[DFT-r2SCAN] ZrCeN2Te (P2_1/m): mean Bader atomic volume of cerium = 18.3 Å^3, mean Bader atomic volume of zirconium = 12.8 Å^3, mean Bader atomic volume of nitrogen = 14.0 Å^3, mean Bader atomic volume of tellurium = 41.2 Å^3
[DFT-r2SCAN] Y3PrS6 (P2_1/m): energy separation ΔE to the next valence band = 0.34 eV
[DFT-r2SCAN] CuPt4Ca2Ge3 (P-4m2): magnitude of e²qQ/h at the Cu site = 0.903 MHz, highest-frequency Cu NQR line = 0.451 MHz
[r2SCAN+SOC] SrLiP3O9 (P-1): spin splitting ΔEVB = 0.00 meV, coefficient α of the SOC-induced valence-band spin splitting = 0.00 eV Å, spin splitting ΔCB = 0.00 meV, spin-splitting strength α in the conduction band = 0.00 eV Å